Task: estimate the r²SCAN ΔSCF on r²SCAN+rVV10 geometries result for an N atom (in C10H31N5Ta; bonded to 2 C and Ta, and to Ga of the surface) of reacted Ta(NMe2)5 (turned into C10H31N5Ta (with H from the slab, on Ga and O)) on amorphous InGaZnO4 with 6.9 OH per nm² (coverage 0.86 per nm²) (remark: its lab check passed, but had no case like this; one small patch, and a learned potential made the glass; the surface is metastable, as it has a lower form; other products may be lower).
Answer: N 1s core-electron binding energy (CEBE) from the adsorbate-free substrate's vacuum level on a scale anchored to one measured line 403.42 eV